Computed values

- Sr<sub>2</sub>Ti<sub>3</sub>O<sub>8</sub> in C2/m: HSE06 calculated VBM–CBM gap 4.5 eV